Computed values

According to HSE, stannite copper cadmium tin selenide has a theoretical energy gap between occupied and unoccupied states of 0.619 eV. At the HSE level, an aluminum atom occupying a niobium lattice site (Al_Nb) in D022 Pd3Nb in I4/mmm (site fraction 1/9) shows an average DOS within approximately ±0.4 eV of the Fermi level of 0.334 states/eV per atom. At the r2SCAN+SOC level, the (11-20) surface plane of RbLiSnF6 (rubidium lithium tin fluoride) in P312 (8.1-Å-thick slab) (remark: doubtful: it includes the strain energy of another functional's geometry) shows a specific surface energy of 0.76 J/m^2. According to HSE, the Ag-Cu-Sn compound AgCu2Sn4 in R-3m (remark: doubtful) has an average DOS within approximately ±0.2 eV of the Fermi level of 0.362 states/eV per atom.